Calculated properties

## BiP3O9 [P21/c]
DFT (r2SCAN) results
VB1–VB2 splitting: 0.00 eV

## TaHfN3 [Pnma, no. 62]
DFT (r2SCAN) results
VB1–VB2 splitting: 0.56 eV

## YInMo2O8 [P-3m1]
r²SCAN+U results
VB1–VB2 splitting: 1.11 eV

## Sc2Pr2BaO7 [P42/mnm, no. 136]
DFT (r2SCAN) results
VB1–VB2 splitting: 0.00 eV

## Sr3GeO [Pnma]
r²SCAN+rVV10 results
VB1–VB2 splitting: 0.00 eV

## InSiPo [R-3m, no. 166]
r²SCAN+rVV10 results
VB1–VB2 splitting: 0.02 eV

## C17H13FN2OS [P-1, no. 2]
r²SCAN+rVV10 results
VB1–VB2 splitting: 0.25 eV

## W2BiErO9 [Pnma, no. 62]
DFT (r2SCAN) results
VB1–VB2 splitting: 0.00 eV

## InRbPo2 [I4/mcm, no. 140]
r²SCAN+rVV10 results
VB1–VB2 splitting: 0.00 eV

## C13H14MnNO3 [C2]
r²SCAN+rVV10 results
VB1–VB2 splitting: 0.00 eV

## Pb2SrRaO6 [Pmc21, no. 26]
DFT (r2SCAN) results
VB1–VB2 splitting: 0.00 eV

## K2Ca2C3O9 [R3, no. 146]
DFT (r2SCAN) results
VB1–VB2 splitting: 0.01 eV

## Dy2TbRb3O6 [C2/m, no. 12]
DFT (r2SCAN) results
VB1–VB2 splitting: 0.00 eV

## Li2AtBr [P3m1, no. 156]
r²SCAN+rVV10 results
VB1–VB2 splitting: 0.00 eV

## CaGaSnH [P3m1]
DFT (r2SCAN) results
VB1–VB2 splitting: 0.00 eV

## HoP5 [P21/m, no. 11]
DFT (r2SCAN) results
VB1–VB2 splitting: 0.19 eV

## HfCuCsS3 [Cmcm, no. 63]
DFT (r2SCAN) results
VB1–VB2 splitting: 0.31 eV

## Li2SrNb2O7 [Cmcm]
DFT (r2SCAN) results
VB1–VB2 splitting: 0.00 eV

## SrB2S4 [Cc, no. 9]
DFT (r2SCAN) results
VB1–VB2 splitting: 0.18 eV

## ZnGeS3O12 [R3c, no. 161]
DFT (r2SCAN) results
VB1–VB2 splitting: 0.00 eV

## Tl2PbHfS4 [C2/c]
r²SCAN+rVV10 results
VB1–VB2 splitting: 0.70 eV

## NpTh2N5 [C2/c, no. 15]
DFT (r2SCAN) results
VB1–VB2 splitting: 0.02 eV

## C14H14BrNO5 [P21, no. 4]
r²SCAN+rVV10 results
VB1–VB2 splitting: 0.70 eV

## Rb2AuBr [Cmcm]
r²SCAN+rVV10 results
VB1–VB2 splitting: 2.01 eV